Calculated properties

| Crystal | Symmetry | System | Method | Remark | Result |
|---|---|---|---|---|---|
| iPrOH adsorbed on bare AlN(10-10) | - | coverage 1.08 per nm², reacted: split into C3H7O (on Al) and H (on N), 1 O-H bond opened | HSE06-D3//r²SCAN+rVV10 | not checked against measurements; other products may be lower | ΔE_ads, reactive, from the gas phase (exothermic < 0) -3.37 eV |
| hydrogen interstitial defect in amorphous In-Ga-Zn oxide of metal composition In:Ga:Zn = 2:1:2 | - | 161-atom sample no. 2, Fermi level at the conduction band minimum, against ½H2 | DD-PBE0 | a learned potential made the glass; not checked against measurements; includes a lasting rearrangement of the glass | ΔE_f of OH adjacent to two trapped electrons at its lowest-energy site (q = -1) -0.06 eV |
| amorphous mixed oxide of indium, gallium and zinc in the atomic proportions 3:1:2 | - | O vacancy (charge +1; the missing O was bonded to 1 In, 1 Ga and 2 Zn; nearest metals Zn at 2.1 Å, Zn at 2.1 Å, In at 2.5 Å, Ga at 2.9 Å and Ga at 3.2 Å) | r2SCAN | not checked against measurements; a learned potential made the glass; it may ionize in a larger cell; this form is never the stable one in HSE06 | square root of the second central moment of the full EPR spectrum due to In, Ga and H hyperfine interactions 44.5 mT; RMS field spread σ_B of the whole In, Ga and H EPR hyperfine pattern about its center of gravity (largest single-nucleus contribution excluded) 37.8 mT; spin participation number divided by the number of atoms in the cell (N ≈ 170) 0.093 |
| Hf0.5Zr0.5O2 (polar orthorhombic, No. 29) doped with In and Ta on 12.5% and 12.5% of the cation sites respectively | - | stress-free, one quasi-random Hf12Zr12In4Ta4O64 cell, uniform polarization reversal with the polar and spacer layers swapping roles | PBEsol | the same calculation in r2SCAN+rVV10 missed its lab check; real films switch at far lower fields | theoretical intrinsic coercivity from the steepest slope of the polarization-reversal path, forward 11.5 MV/cm; intrinsic coercive field from the maximum slope of the switching path, backward 11.3 MV/cm |
| MeSO3H adsorbed on amorphous Si3N4 with 4.3 NH2 and 4.3 NH per nm² | - | coverage 0.86 per nm², intact | RPBE-D3//r²SCAN+rVV10 | not checked against measurements; one small patch, and a learned potential made the glass; the surface is metastable, as it has a lower form; at best metastable, as a reacted form is lower in r2SCAN+rVV10 | E_ad (negative values indicate attraction to the surface) -0.65 eV |
| reaction Rh(hfac)(CO)2(g) + 3 HCOOH(g) → Rh(s) + 10 CO(g) + 1/2 H2(g) + 6 HF(g) | - | hfac: hexafluoroacetylacetonate | RPBE//rev-vdW-DF2 | this method missed its lab check, putting depositions too far uphill | reaction energy (electronic) 5.24 eV; reaction Gibbs energy at 200 °C with all gaseous species at partial pressures of 1 bar -4.77 eV; reaction Gibbs energy at 300 °C with all gaseous species at partial pressures of 1 bar -6.65 eV; reaction Gibbs energy at 400 °C with all gaseous species at partial pressures of 1 bar -8.52 eV |
| elementary step SiH3N(C(CH3)(NCH3))(CH3)* → SiH3* + Me-amd* on the silicon-terminated (111) surface of CoSi2 | - | Me-amd: N,N'-dimethylacetamidinate | harmonic transition-state theory on rev-vdW-DF2 | this method missed its lab check on barriers | lg(k_fwd/s⁻¹) at 200 °C 3.9; lg(k_fwd/s⁻¹) at 300 °C 5.3; lg(k_fwd/s⁻¹) at 400 °C 6.3; log10 of the reverse rate constant in s⁻¹ at 300 °C, per site at unit coverages -4.1; log10 of the reaction probability per gas-surface collision at 300 °C -4.9 |
| N replacing O in the TaN(001) / a-HfO2 / TaN(001) stack with 4.8 O atoms per nm² in excess | - | 2.1 Å from the electrode's outer plane at interface 1, at a site bonded to 2 Hf + 1 Ta, 8.0×10¹³ per cm² | LAK | one site in one model; includes a wider rearrangement of the stack; only its sign was checked against measurements | change in n-type Schottky barrier height, ΔSBH_n (positive with rising EWF) 0.06 eV |
| Mn_W–H_ad complex in free-standing monolayer 2H-WS2 | - | - | HSE06 | - | lowest-energy charge state for a mid-gap Fermi level 0.00 e; maximum stable charge state 1 e; lowest stable charge state -1 e |
| amorphous Si40C44H60 (SiC:H, [H] = 42 at.%) | - | one N2 molecule, at one cell's bottleneck, in a ring of 9 Si and 9 C atoms, centred 1.45 Å from the nearest atom of the undisturbed glass, closest contact N to H 1.95 Å | r²SCAN on r²SCAN+rVV10 geometries | not checked against measurements; the glass is a bond-switching model | E_a for permeation (highest transition state on the easiest route through the glass vs. the free gas) 2.34 eV; diffusion energy barrier ΔE_diff (top of the easiest pathway through the glass, with the lowest-energy site as zero) 2.00 eV |
| isolated B⁰–Cl⁰ atom pair | - | lowest electronic state found, classical scattering by the repulsive part of the potential, by centre-of-mass energy | scalar-relativistic ωB97M-V | not checked against measurements | σ_m at 100 eV 1.96 Å²; σ_m at 300 eV 0.961 Å²; σ_m at 1000 eV 0.379 Å²; σ_m at 3000 eV 0.137 Å² |
| wurtzite zinc oxide | P6_3mc, #186 | N interstitial, charge +1, Cs symmetry | PBEsol at r²SCAN's lattice | - | d(N–O) at the defect 1.263 Å |
| Ga2O3 (amorphous) | - | O atom (bonded to 3 Ga at 1.95 to 2.06 Å), defect-free, quenched sample 3 | LAK on r²SCAN geometries | such values missed their lab check; a learned potential made the glass | ¹⁷O quadrupole coupling C_Q (eQV_zz/h) 3.60 MHz |
| diamond cubic silicon | Fd-3m, #227 | substitutional Be atom, charge -1, spin 1/2, about C3v symmetry, nucleus: Si with 4 Si at 2.36 to 2.38 Å, 5.77 Å from the atom with the most spin, mean of 3 alike | DD-PBE0 on HSE06 geometries | probably depends on the cell's size | ∫(ρ↑ − ρ↓) dV over the atom's Voronoi cell 0.029 electrons |
| single Zr-for-Ni substitution 0.3 Å under the mixed Ni–Si termination of NiSi(111) | - | axes b < a < c, Zr relaxes off the site | r²SCAN+rVV10 on rescaled rev-vdW-DF2 geometries | the same calculation in rev-vdW-DF2 missed its lab check on pure metals; a host atom moved far off its site | E_sub (Zr from Zr(s), Ni to FM Ni(s)) -0.33 eV |
| P21/c monoclinic phase of Hf0.5Zr0.5O2 with Sr dopants at 3.12% of cation sites and charge-neutralizing O vacancies at 1.56% of sites | - | clamped to the polar phase's (111) plane at -1% biaxial strain, in its own lowest orientation, one quasi-random Zr16Hf15SrO63 cell | r2SCAN | not checked against measurements; the monoclinic phase is strongly distorted | orientationally averaged static dielectric constant, clamped cell 24.5; ε_r,⊥ (static, clamped), long axis ~55° and twofold axis ~55° to the film's normal, normal within its acute angle 22.5; mean optical dielectric constant 4.64; lowest principal low-frequency permittivity at constant strain, electronic plus ionic 16.6; intermediate principal clamped static permittivity ε^S 23.5; maximum principal value of the clamped static dielectric tensor (constant strain) 33.5 |
| antifluorite dirhodium phosphide | - | - | r²SCAN+rVV10//rev-vdW-DF2 | not checked against measurements | ΔH_f (from solid Rh and black phosphorus) -0.8 eV per atom |
| Si0.5Ge0.5(001)-(2×1) with H background coverage around the reaction site, fully strained to Si (−2.0%) | - | reaction SiHCl3(g) → SiHCl2* + Cl* (dissociative adsorption; SiHCl2 goes to the Ge atom and Cl to the Si atom) at the two atoms of one dimer (bare Si and bare Ge), 2.36 nm² cell | r²SCAN+rVV10 | one random arrangement of the alloy | zero-point energy correction to the activation energy from the adsorbed state -0.01 eV; ΔZPE of the transition state relative to the separated reactants 0.00 eV; zero-point energy correction to the adsorption energy before reaction 0.01 eV; ΔE_ZPE of the product state, referenced to the separated reactants 0.02 eV |
| amorphous Si2N2O with 1.7 NH2, 3.4 OH and 3.4 NH per nm² | - | reaction Hf(NMe2)4 → HfC8H24N4(H)* (in which the surface's O-H bond parts, with what it took from the surface in brackets; Hf(NMe2)4 = tetrakis(dimethylamido)hafnium), 1.18 nm² cell | ωB97M-V//r²SCAN+rVV10 | r2SCAN+rVV10 missed its lab check on barriers; from a constrained structure, not a true saddle; its edge-sharing tetrahedra may be unusually reactive; one patch of a glass that a learned potential made; the slab has a lower form | transition-state energy referenced to the reactants at infinite separation -1.78 eV |
| rutile TiO2 supercell (8 formula units) with 1 Bi and 1 Ta substituting for Ti atoms | - | lowest arrangement found, stress-free, space group Cm, the ideal rutile cell's axes a ≤ b | r²SCAN+rVV10 | this method missed its lab check; the cell is polar, so this may be a frozen ferroelectric's response; undoped rutile TiO2 comes out much too soft | soft-mode wavenumber along a 185 cm^-1; soft-mode frequency (E ∥ b) 185 cm^-1; soft-mode frequency ω_s in the c direction 160 cm^-1; relative contribution of the soft mode to the lattice dielectric constant along a 0.35; ratio of the soft-mode dielectric strength to the ionic permittivity along b 0.35; fraction of the c-axis ionic permittivity due to the soft mode 0.26 |
| oxidative addition reaction Pt(CH3)2(CO) + H2 → PtH2(CH3)2(CO) in the gas phase | - | - | ωB97X-D3(BJ) | - | transition-state entropy at 298 K and 1 bar (relative to the separated reactants, triplet path, step 1 of 2) -79.0 J/(mol K); zero-point contribution to the transition-state enthalpy (relative to the separated reactants, triplet path, step 1 of 2) -1.4 kJ/mol |
| WCl6(a) + SiH3(a) → WCl5(a) + SiH3Cl(a) on a W(110) surface | - | - | harmonic transition-state theory on RPBE//rev-vdW-DF2 | close to its periodic image, so may depend on the cell's size; only an estimate, as no saddle converged; further bonds break past the saddle | lg(k_f/s⁻¹) at 200 °C, site-normalised, unit coverages 6.1; lg(k_f/s⁻¹) at 300 °C, site-normalised, unit coverages 7.3; lg(k_f/s⁻¹) at 400 °C, site-normalised, unit coverages 8.1; log10 of the reverse rate constant in s⁻¹ at 300 °C, per site at unit coverages -15.5 |
| aqueous [CrO2F2(H2O)] | - | trigonal bipyramidal, singlet | B3LYP-D4/C-PCM with 12 explicit outer waters | - | mean bond length ⟨Cr–F⟩ 1.764 Å; average Cr–O distance to the oxo ligands 1.555 Å; mean Cr–O(H2O) bond length 2.240 Å; no. of H-bonds donated to outer H₂O 1; number of solute–outer water hydrogen bonds with the solute as acceptor 1 |
| orthorhombic HfO2 (hafnium oxide) | Pca2_1, #29 | substitutional F on the O site, charge 0, spin 1/2, on the O site with 3 Hf at a mean 2.10 Å, about C1 symmetry, nucleus: Hf with 7 O at 2.06 to 2.25 Å, 3.16 Å from the atom with the most spin | r²SCAN on HSE06 geometries | this charge is never the stable one; the electron may be partly the host's own | ∫(ρ↑ − ρ↓) dV over the atom's Voronoi cell 0.213 electrons |